osmium (0001) facet at a temperature of 230 °C, a pressure of 10000 Pa and a strain of +0.5% / RPBE (remark: counted from water less hydrogen) / ΔE_O -0.06 eV
PdSe (R-3m) / r2SCAN+rVV10 / calculated density 7.96 g/cm³ / E_compound − E_competing phases 140 meV/atom / cohesive energy 3.81 eV per atom / N(E_F) 0.54 per eV per atom; vs observed: PdSe (P42/m): density = 7.8 g/cm³